crystal, symmetry, system, theory, remark, result
amorphous Al2O3 on amorphous InGaZn4O7, -, In atom (bonded to 6 O at 2.13 to 2.31 Å; bonded to the added O; 0.7 Å into the amorphous InGaZn4O7 from the interface) at interstitial O (charge 0; 1.4 Å into the amorphous Al2O3 from the interface) in a stack, PBEsol ΔSCF on HSE06 geometries, atoms' shifts narrowly missed their lab check; one small model of the interface; includes a wider rearrangement of the stack; atoms move off their sites, core-level In 3d binding-energy shift (relative to the same atom without the defect) -0.03 eV; initial-state part of the In 3d shift (relative to the same atom without the defect) -0.02 eV; final-state (screening) part of the In 3d shift (relative to the same atom without the defect) -0.01 eV
wurtzite ZnO, P63mc, "Tc on Zn's site, charge +2, spin 1/2, about Cs symmetry, nucleus: Zn with 4 O at 1.91 to 2.19 Å, 3.02 Å from the atom with the most spin", PBEsol on HSE06 geometries, the ground state is unsure; the isotropic part lacks core polarization, isotropic ⁶⁷Zn hyperfine coupling a 24.0 MHz; axial ⁶⁷Zn hyperfine coupling b (A∥ = a + 2b) 0.65 MHz
the gas-phase protolysis Ru(acac)2(CO)2 + HI → Ru(acac)I(CO)2 + Hacac, -, "Hacac: acetylacetone (enol), acac: acetylacetonate", ωB97M-V//ωB97X-D3(BJ) (ωB97X-V for some structures), this method missed its lab check on activation energies, "activation enthalpy at 298 K (from separated reactants, singlet path) 49.3 kJ/mol"
amorphous InGaZnO4 of low density (5.24 g/cm³), -, "Ga atom (bonded to 4 O; 3.42 Å from the defect) at an O vacancy with one H 2.5 Å away (charge -1; as H on metal; the missing O was bonded to 1 In and 2 Zn; the metals nearest to the vacant site are Zn at 1.2 Å, In at 1.9 Å, Zn at 2.8 Å, Ga at 3.1 Å and Ga at 3.4 Å)", r2SCAN meta-GGA, "such values missed their lab check; a learned potential made the glass; metals trap two of the electrons, and in HSE06 such forms are almost never as stable as charge +1", quadrupole coupling C_Q of ⁷¹Ga -12.7 MHz; field-gradient asymmetry η 0.17
"one Sr atom on free-standing monolayer 1T-ZrS2 with two S vacancies, one in each face and as close as they can be", -, where it lands, r2SCAN+rVV10, this method missed its lab check, distance from the sheet's mid-plane 2.83 Å
a (110) superlattice of perovskite BaTiO3 and BaZrO3, -, "2 and 2 cation planes in turn, stress-free, space group Pma2, pseudocubic axes a ≤ b", r2SCAN+rVV10, "this method missed its lab check; the cell is polar, so this may be a frozen ferroelectric's response", soft-mode frequency along a 104 cm-1; soft-mode frequency along b 104 cm-1; soft-mode frequency along c 138 cm-1; soft-mode share of the ionic permittivity along a 0.11; soft-mode share of the ionic permittivity along b 0.11; soft-mode share of the ionic permittivity along c 0.31
C, Fd-3m, "In on C's site, net spin 2 μB at charge +1 and 1 μB at charge 0", HISS, such values missed their lab check, emission width at 0 K (electron capture at charge +1) 0.33 eV
a single Fe adatom on Pt(111), -, -, r2SCAN+rVV10, this method missed its lab check on metal adatoms; the program warned about an electronic state, adsorption energy from the free atom (negative if bound) -4.682 eV
AlN, -, "vacancy–Li defect pair (Vac_N–Li_Al), charge 0, spin 1/2, about Cs symmetry, nucleus: N with 4 Al at 1.85 to 1.91 Å, 1.85 Å from the atom with the most spin, mean of 2 alike, the higher in isotropic coupling's size of 2 such", HSE06 hybrid DFT, -, net p spin on the atom (in its PAW sphere) 0.019 electrons
non-crystalline In-Ga oxide of metal composition In:Ga = 1:5, -, "O atom (bonded to 1 In and 2 Ga; 3.26 Å from the defect) at an O vacancy holding one H (charge +1; as H on metal; the missing O was bonded to 3 Ga; nearest metals Ga at 1.8 Å, Ga at 2.0 Å, Ga at 2.1 Å, Ga at 3.1 Å and Ga at 3.6 Å)", LAK on r2SCAN geometries, such values missed their lab check; a learned potential made the glass, quadrupole coupling C_Q of ¹⁷O 5.42 MHz
isolated Zr adatom on an unsupported hBN monolayer, -, -, r2SCAN+rVV10, not checked against measurements, binding energy of the free neutral atom to the sheet (positive if bound) 1.02 eV
a free-standing (101) film of 8 cation layers cut from polar orthorhombic (Pca21) Hf0.5Zr0.5O2, -, "polar axis c, Hf and Zr in alternate planes, with 3 HCl taken up on each face per 37 Å² cell", r2SCAN+rVV10, not checked against measurements; it may have no barrier to the lower form; only metastable, mean cation Bader charge in cation layer 7 (counted from the polarization's positive face) 2.69 e; mean cation Bader charge in cation layer 8 (counted from the polarization's positive face) 2.61 e
dissociation of adsorbed SiH2I2 into SiH2I* and I* on the Ru/Si-terminated (110) surface of CsCl-type RuSi at an O precoverage of 12.3 nm⁻², -, surface cell area 0.97 nm², r2SCAN+rVV10//rev-vdW-DF2, the same calculation in rev-vdW-DF2 missed its lab check on clean surfaces' barriers; the layer has a lower arrangement that the search missed; the surface itself rearranges; counts from the reactant's rearranged layer; the search may have missed a lower arrangement of the layer; may include a further rebuilding of the surface, energy of the transition state relative to the gas-phase reactant 0.82 eV
wurtzite GaN, P63mc, "Li on Ga's site next to O on N's site, charge +1, spin 1, about C1 symmetry, nucleus: Ga with 4 N at 1.93 to 1.95 Å, 1.95 Å from the atom with the most spin, the 2nd highest in isotropic coupling's size of 3 such", DD-PBE0 on HSE06 geometries, the isotropic part lacks core polarization, isotropic ⁶⁹Ga hyperfine coupling a -48.8 MHz; axial ⁶⁹Ga hyperfine coupling b (A∥ = a + 2b) 0.94 MHz
Ga vacancy near the SiO2/GaN(1-100) interface, -, "in GaN, 6.3 Å from interface 1, bonded to 4 N atoms", TASK, one site in one model; a metastable level in HSE06; a broken-symmetry spin state; the same calculation in HSE06 missed its lab check, transition level above valence band of GaN (+1/0) 0.07 eV
clean β-Ga2O3(010) slab, -, "ordered monolayer of the amine C6H7N (R-NH2 → RNH2*, R = phenyl), molecular coverage 4.37 nm⁻², 3 per periodic cell", r2SCAN+rVV10 on rev-vdW-DF2 geometries, this kind of calculation missed its lab check; such changes were mostly too negative, "change in work function on coating (the step in the vacuum level, with no band bending) -2.15 eV"